First-principles data

a-InGaZnO (In:Ga:Zn = 3:1:1), In atom (bonded to 5 O at 2.08 to 2.30 Å), defect-free, quenched sample 5 | r²SCAN (remark: such values missed their lab check, which had only other elements; a learned potential made the glass) | indium-115 quadrupolar coupling C_Q: -154 MHz | ηQ: 0.51